Computed values

H2O(ads) → OH(ads) + H(ads) on Mo(321) at a CO precoverage of 9.0 nm⁻², 1.11 nm² cell / rev-vdW-DF2 (remark: this method missed its lab check on clean surfaces' barriers; the layer has a lower arrangement that the search missed; the layer rearranges into a higher form than its reference, and a lower one may exist; the search may have missed a lower arrangement of the layer) / transition-state energy relative to that on the clean surface, both referenced to the gas phase: 0.36 eV
reaction Ru(cymene)(chd)* → Ru(cyclo[C(CH(CH3)2)CHCHC(CH2)CHCH])(chd)* + H* on Ru(0001) precovered with 7.5 O per nm², 1.59 nm² cell, chd: 1,3-cyclohexadiene, cymene: p-cymene / optB88-vdW//rev-vdW-DF2 (remark: the same calculation in rev-vdW-DF2 missed its lab check on clean surfaces' barriers; it binds differently on the clean surface) / transition-state energy relative to that on the clean surface, both referenced to the gas phase: 0.57 eV
reaction Ir(EtCp)(chd)* → Ir(chd)* + (EtCp)* on Ir(211) precovered with 7.7 NH per nm², 1.82 nm² cell, chd: 1,3-cyclohexadiene / optB88-vdW//rev-vdW-DF2 (remark: the same calculation in rev-vdW-DF2 missed its lab check on clean surfaces' barriers; it binds differently on the clean surface) / transition-state energy relative to that on the clean surface, both referenced to the gas phase: 3.33 eV
(CH3)3CNH2(ads) → CH3C(CH2)(CH3)NH2(ads) + H(ads) on Rh(111) at a CH2CHCH2 precoverage of 3.0 nm⁻², 1.01 nm² cell / rev-vdW-DF2 (remark: this method missed its lab check on clean surfaces' barriers) / transition-state energy relative to that on the clean surface, both referenced to the gas phase: 0.93 eV